DFT results

HSE run on Pd4Ni2Co6Fe3 (space group #8), 67% unlike-species pairs, Cm ordering finished: calculated bandgap = 0.00 eV
optPBE-vdW run on Pd5Pt2 (space group #12) finished: calculated bandgap = 0.00 eV